| Crystal | Symmetry | System | Functional | Remark | Result |
|---|---|---|---|---|---|
| monoclinic hafnium oxide | P2<sub>1</sub>/c | W at an interstitial site (W<sub>i</sub>), charge -1, spin 1/2, about C1 symmetry, nucleus: O with 3 Hf at 2.10 to 2.17 Å and 1 W at 2.17 Å, 2.17 Å from the atom with the most spin | PBEsol on HSE06 geometries | - | a<sub>iso</sub>(¹⁷O) -2.08 MHz; ¹⁷O anisotropic hfi parameter (A∥ − a)/2 -2.64 MHz; ¹⁷O quadrupole coupling constant -2.25 MHz; ∫(ρ↑ − ρ↓) dV over the atom's Voronoi cell 0.021 electrons |
| α-quartz silica | - | C–Mg complex (C<sub>O</sub>–Mg<sub>Si</sub>), charge -1, spin 1/2, about C1 symmetry, nucleus: O with 2 Si at 1.59 to 1.63 Å, 2.87 Å from the atom with the most spin | r2SCAN on HSE06 geometries | in a test radical the isotropic part was over 25% off the all-electron value | a<sub>iso</sub>(¹⁷O) -21.0 MHz; ¹⁷O anisotropic hfi parameter (A∥ − a)/2 -2.84 MHz |